Calculated properties

With RPBE, we obtain for HfZrO4 [Pc] (remark: doubtful: it includes the strain energy of another functional's geometry) a ΔE_mix vs. P21/c HfO2 and P21/c ZrO2 of -0.772 meV per atom.

With hybrid DFT (HSE06), we obtain for a (001) surface slab of InCl (indium chloride) (≈9 Å thick, In → Li substitution at the outermost In sites) a calculated lowest direct band-gap energy E_dir of 3.367 eV.

Calculations on an antimony-for-selenium substitution (Sb_Se) (site 2 of 3) in trigonal Mo2Se3Te [P3m1, no. 156] (doped at 1 in 27, biaxially strained by -1.5% in the (0001) plane) with DFT-LDA (remark: doubtful: it includes the strain energy of another functional's geometry) yield a substitution energy E_sub of 1.80 eV.

Calculations on the (100) surface plane of orthorhombic Mg2Cu2SnSb (magnesium copper tin antimonide) [Pmn21, no. 31] (film thickness 6.5 Å) with DFT (PBEsol) yield a surface formation energy of 1.00 J m-2.

With DFT-LDA, we obtain for the (010) surface plane of orthorhombic NaCdSb (sodium cadmium antimonide) [Pnma, no. 62] (film thickness 4.7 Å) an electron affinity of 3.49 eV.

With r2SCAN+D3(BJ), we obtain for monoclinic Hf2ZrSTe4Se [Cm, no. 8] a near-Fermi-level density of states (DOS, window half-width ≈ 0.4 eV) of 0.172 states/eV per atom and a ΔE_mix vs. Cm Hf2ZrSSe5 and Cm Hf2ZrSTe5 of 3.408 meV per atom.

With PBE+D3(BJ), we obtain for a neutral selenium interstitial (Se_i) in orthorhombic SiSe2 [Ibam, no. 72] (periodic cell with 48 atoms) a largest displacement of a host atom of 1.150 angstrom.

With DFT (PBE), we obtain for rhombohedral Zr3Ta2C5 (zirconium tantalum carbide) [R-3m, no. 166] an E_f of -0.86 eV per atom.